DFT results

Task: estimate the PBEsol result for In3Al2N4Sb (space group Cm, No. 8).
Answer: mean atomic volume 16.1 A^3/atom

Q: What does PBEsol give for InCuO (space group C2/c) (at 2.5 GPa)?
A: The mean atomic volume is 16.9 A^3/atom.